DFT-LDA gives tetragonal TiVC₂(110) surface in P4/mmm (thickness t = 12.6 Å) (remark: doubtful: it includes the strain energy of another functional's geometry) a surface energy of 1.85 J/m².
BLYP+D3(BJ) predicts that rhombohedral InGaSe₂ in R3m (remark: doubtful: the gap is so narrow that the bands may be crossed or inverted) has a calculated band-gap energy of 0.07 eV.